DFT results

r²SCAN+rVV10 gives a free-standing rock-salt (Fm-3m) AlN(100) slab with 8 cation layers (cell: 2×2, cell area: 32 Å², H2O uptake: 3 per face per cell) (remark: not checked against measurements; it may have no barrier to the lower form; only metastable) a mean bond length of surface oxygen with 5 cation neighbours of 2.06 Å, an avg. Bader charge of surface O (CN = 5) of -1.73 e, a ⟨d_M–OH⟩ for 1-coordinate surface OH of 1.76 Å and an average net charge from Bader analysis of surface OH coordinated to 1 metal center of -0.84 e.